Formula; Symmetry; System; Theory; Remark; Result
BaNi12B6; R-3m; r2SCAN structure; DFT (PBEsol); -; ⟨v_F⟩ 2.74 ×10⁵ m/s
α-Al2O3; R-3c; F on O's site, charge 0, spin 1/2, about C2 symmetry, nucleus: Al with 1 F at 1.78 Å and 5 O at 1.85 to 1.97 Å, 2.96 Å from the atom with the most spin, mean of 2 alike; HSE06 hybrid DFT; "this charge is never the stable one; the isotropic part lacks core polarization"; "²⁷Al principal hyperfine constant A_ii (smallest in magnitude) 22.3 MHz; intermediate-magnitude principal component of A(²⁷Al) 22.6 MHz; largest-magnitude principal value of the ²⁷Al hyperfine tensor 27.6 MHz"
hydroxylated (101) face of α-cristobalite SiO2 with 4.9 OH nm⁻² present as single silanols; -; "band of the Si-O stretch of OH bonded to Ru and Si (mixed with the motion of the slab's own bonds; bend of CH bonded to two C and Ru; one mode per cell) at the reacting site after the step O-H* + Ru(EtCp)(dmpd) → O-Ru(EtCp)* + Hdmpd (dmpd = 2,4-dimethylpentadienyl), 1.6 nm² cell"; r2SCAN+rVV10; the product may have lower forms; "average bond length for the stretching mode 1.660 Å; k_∥ (Cartesian, interatomic, along the bond) 21.0 eV/Å²; fraction of the band's vibrational character from the assigned motion 50 %"
gas-phase dissociation SeMe(iPr) → Se(iPr) + CH3; -; -; ωB97M-V//ωB97X-D3(BJ); not checked against measurements; bond cleavage energy at 0 K 2.63 eV
the gas-phase dissociative ionization e⁻ + WI → W + I⁺ + 2 e⁻; -; -; r2SCAN-D4//ωB97X-D3(BJ); "not checked against measurements; includes a large, rough spin-orbit shift; a ground state's spin is unsure"; E_th (thermochemical, 0 K) 13.29 eV
ZnGaInO4; P2/m, no. 10; S-for-O substitution, with its cations ordered, on the O site with 2 Ga + 2 Zn neighbours at a mean 2.03 Å, net spin 1 μB at charge +1 and 0 μB at charge 0, in a metastable form at charge 0; r2SCAN meta-GGA; "one charge is never the lowest (negative U); such barriers missed their lab check, and real ones can be far lower"; E_b,n (classical, CC diagram, q = +1 before capture) 0.40 eV
amorphous In-Ga-Zn oxide (In:Ga:Zn = 1:1:4); -; In atom (bonded to 6 O at 2.13 to 2.36 Å), defect-free, quenched sample 4; r2SCAN meta-GGA; "such values missed their lab check, which had only other elements; a learned potential made the glass"; "C_Q(¹¹⁵In) -194 MHz; electric field gradient asymmetry parameter 0.35"
gaseous Co(EtCp)H⁺; -; rearranged, cation of: (ethylcyclopentadienyl)hydridocobalt; ωB97M-V//ωB97X-D3(BJ); -; lowest-energy spin multiplicity 3
acetic acid adsorbed on Si0.5Ge0.5(100), with OH on each dimer's Si and H on its Ge, on alternate sides of the row; -; coverage 0.82 per nm², intact; r2SCAN+rVV10; "not checked against measurements; one random arrangement of the alloy; at best metastable, as a reacted form is lower in r2SCAN+rVV10"; adsorption energy (negative if bound) -0.92 eV
amorphous Ta2O5 with 4.7 OH per nm²; -; "reaction [C4H9O3P]H* + MoCl5 → [C4H9O3P]MoCl4* + HCl at a full inhibitor layer of butylphosphonic acid (bound by BuPO3H2 + OH* → PC4H10O3* + H2O; 4.7 per nm²), less one molecule per cell,, 1.27 nm² cell"; HSE06-D3(BJ)//r2SCAN+rVV10; "not checked against measurements; a chelated product may be lower; one patch of a glass that a learned potential made; the reference layer relaxed to a lower form; the separated products may be too high; the slab has a lower form"; E(separated products) − E(separated reactants) -0.36 eV
Os2LaSi2; I4/mmm, no. 139; -; LAK; not checked against measurements; "Fermi surface area (both spin channels included) 19.2 Å⁻²; ⟨v_F⟩ 5.88 ×10⁵ m/s; density of states at the Fermi level 0.416 states/(eV atom)"
beta-SiC; -; Be-for-Si substitution, charge -2, no free-carrier scattering, 1e20 defects/cm³; r2SCAN + T-matrix and Boltzmann transport; "this method missed its lab check on dopants that give free carriers; the defect's scattering is probably a little low; the change in the bonds probably reaches beyond the atoms calculated"; "k_L (T = 300 K, boundary scattering length 20 nm) 33.7 W m-1 K-1; k_L (T = 300 K, boundary scattering length 100 nm) 90.2 W m-1 K-1; k_L (T = 300 K, boundary scattering length 1000 nm) 204 W m-1 K-1"
surface reaction CH2NCH_ads → CH2N_ads + CH_ads at the Al-terminated (001) surface of θ-CuAl2; -; -; harmonic transition-state theory on r2SCAN+rVV10//rev-vdW-DF2; the same calculation in rev-vdW-DF2 missed its lab check on barriers; "base-10 logarithm of the forward reaction rate constant in s⁻¹ at 200 °C -0.8; base-10 logarithm of the forward reaction rate constant in s⁻¹ at 300 °C 1.6; base-10 logarithm of the forward reaction rate constant in s⁻¹ at 400 °C 3.2; log10(k_rev/s⁻¹) at 300 °C, per site at unit coverages -6.3"
gaseous Ru(C2H4)(CO); -; name: carbonyl(ethylene)ruthenium; r2SCAN-D4//ωB97X-D3(BJ); not checked against measurements; vertical detachment energy (VDE) of the anion 1.56 eV
a-SiN:H ([H] = 20 at.%, cell composition Si44N62H26); -; reaction Si-H + H2O → Si-OH + H2 of one molecule with one Si-H bond, at one 1.47 Å bond picked as typical, with the attacked Si bonded to 1 H and 3 N, and the leaving H to 1 Si; rev-vdW-DF2 on r2SCAN+rVV10 geometries; "the same calculation in r2SCAN+rVV10 missed its lab check on reaction energies; the glass is a bond-switching model"; net reaction energy (zero at infinitely separated molecule and glass, byproduct evolved as free gas, exothermic negative) -1.02 eV
isolated neutral Mo–Bi diatomic system; -; lowest electronic state found, relative to the separate atoms; scalar-relativistic CCSD(T); not checked against measurements; pair potential V(r) at r = 1.1 Å 200.4 eV
reaction W(C6H6)2(g) + 4 SiH3Cl(g) → WSi2(s) + 2 SiCl2(g) + 6 C2H2(g) + 6 H2(g), per W(C6H6)2 consumed; -; -; ωB97M-V with measured sublimation enthalpies and rev-vdW-DF2's formation energy of the solid; this method missed its lab check; reaction enthalpy at 298 K 11.65 eV
gas-phase reaction HfCpBr3 → HfCpBr2 + Br; -; -; r2SCAN-D4//PBE0-D3(BJ); not checked against measurements; DH_298 (bond dissociation enthalpy) 416.8 kJ/mol
alpha-Ga2O3; -; Pt-for-Ga substitution; r2SCAN meta-GGA; -; "Q_Bader(Pt), q = +2 1.80 e; Q_Bader(Pt), q = +1 1.62 e"
the aqueous cleavage of the Ge-O bond of Ge(OH)3-OGeH3 (a cluster model of GeO2) by H3PO4; -; 3 further explicit waters, etchant at 1 mol/L, associative path; ωB97M-V/SMD//B3LYP-D4; this method missed its lab check; "ΔG of the reactant complex vs. separated reactants (25 °C) 17.3 kJ/mol; free energy of the Ge–O bond-forming transition state TS1 relative to the isolated reactants at 25 °C 29.1 kJ/mol; relative free energy ΔG of the adduct IM1 at 25 °C (separated reactants taken as zero) 22.7 kJ/mol; G(TS2) − G(separated reactants) for H transfer at 25 °C 26.9 kJ/mol; G_rel of intermediate 2 (adduct, 25 °C, reference: reactants at infinite separation) 26.2 kJ/mol; G_rel of the 3rd TS (Ge-O bond-breaking step, T = 25 °C, zero at isolated reactants) 34.2 kJ/mol"
Zr; P63/mmc, no. 194; glide on (10-10) with slip vector 1/3[-12-10], under 2% tensile biaxial strain in the plane; r2SCAN meta-GGA; not checked against measurements; "γ_us (normal and lateral relaxation) 305 mJ/m²; normalised shear displacement at the peak of the γ-line, relaxed laterally and along the normal 0.61"
gaseous SiBrI2⁻; -; singlet, anion of: bromodiiodosilyl radical; ωB97X-D3(BJ); -; vibrational zero-point energy 0.076 eV
Si(111), with one H on each top Si atom; -; etch step (*Si)GeH2F → *SiF + GeH2(g) (GeH2 leaving), 1.15 nm² cell; HSE06-D3(BJ)//r2SCAN+rVV10 with a CCSD(T) cluster correction; r2SCAN+rVV10 missed its lab check on desorption; energy change on reaction to the separated products 1.53 eV
amorphous HfO2 with 6.7 OH per nm²; -; "reaction [CHO2]* + HfCp(NMe2)3 → NMe2* + [CHO2]Hf(C5H5)(NMe2)2* (HfCp(NMe2)3 = (cyclopentadienyl)tris(dimethylamido)hafnium) at a full inhibitor layer of HCOOH (bound by HCOOH + OH* → CHO2* + H2O; 6.7 per nm²), less one molecule per cell,, 1.19 nm² cell"; optB88-vdW//r2SCAN+rVV10; "not checked against measurements; one patch of a glass that a learned potential made"; reaction energy to the adsorbed products, relative to the separated reactants -1.46 eV
gaseous Ir(MeCp)⁻; -; quartet, anion of: (methylcyclopentadienyl)iridium; ωB97X-D3(BJ); -; "shortest Ir–C bond length (central atom to ligand) 2.245 Å; longest centre–ligand distance r_max(Ir–C) 2.264 Å"
bare NiSi(010), in the setting Pnma, whose b is the shortest axis; -; "surface Ni atom (bonded to 5 Si, and to Cl and Ti of the adsorbate; 0.3 Å above the adsorbate-free surface's top heavy atom) beside reacted TiCl4 (split into Cl3Ti (on Ni and Si) and Cl (on Si)), coverage 0.89 per nm²"; r2SCAN+rVV10; "the thin slab distorts; the surface is metastable, as it has a lower form; other products may be lower"; "shortest Ni–Si bond 2.26 Å; Ni-Si bond length (max) 2.59 Å; d(Ni–Cl_ads) 2.30 Å; d(Ni–Ti_ads) 2.70 Å"
Al substituting for Ru at the coincidence interface of RuAl(110) with Si-terminated 3C-SiC(111); -; one antisite atom per 1.64 nm², matched at 13:20 surface cells, rotated by 16.1°, SiC strained by 0.8% and -1.3%; DFT (PBEsol); "the same calculation in r2SCAN missed its lab check; an idealized interface, with no sites tried inside the SiC"; Rice–Wang strengthening energy per antisite atom on the RuAl fracture surface (positive if strengthening, negative if embrittling) -0.76 eV
gaseous BiH2Ph; -; -; PBE0-D3(BJ); -; "R(Bi-H), central atom-ligand 1.788 Å; R(Bi-C), central atom-ligand 2.238 Å; q(Bi) of the central atom, IAO 0.44 e; Bader charge of the central Bi atom 0.90 e"
amorphous multicomponent oxide with In, Ga and Zn cations in a mole ratio of 10:1:1; -; O atom (bonded to 3 In at 2.07 to 2.08 Å), defect-free, quenched sample 2; HSE06 on r2SCAN geometries; "such values missed their lab check; a learned potential made the glass"; nuclear quadrupole coupling constant C_Q of ¹⁷O 5.99 MHz
GaAs; F-43m, no. 216; primary As recoil, bonded to 4 Ga, 144-atom cell at 0 K, kicked along [-0.08 -1 -0.75], 33° from pointing at a bonded neighbour, on a line that passes 0.6 Å from the As atom 4.0 Å ahead; r2SCAN molecular dynamics; -; "maximum PKA displacement at a recoil energy of 22.6 eV 5.32 Å; maximum PKA displacement at a recoil energy of 24.8 eV 5.74 Å"
Mo; Im-3m, no. 229; under a constant hydrostatic tension of 2 GPa, in tension along [100], other stresses relaxed, stress and strain counted from the hydrostatic state; r2SCAN meta-GGA; -; min. phonon freq. (12.5% tensile strain, small-supercell q-points, excl. Γ acoustic modes, imaginary if < 0) 1.10 THz
Cu(100) at a terrace loading of 1.0 Br/nm²; -; etch step *CuBr + *Br → CuBr2(g) (the Cu is an adatom, and takes Br from the terrace), 1.01 nm² cell; r2SCAN+rVV10; -; "Cu-Br separation at the saddle point (bond formed in the reaction) 3.12 Å; length of the shortest of 4 scissile Cu-Br bonds in the transition-state geometry 2.45 Å; length of the longest of 4 scissile Cu-Br bonds in the transition-state geometry 3.30 Å; minimum possible magnitude of the TS imaginary frequency 42 cm-1"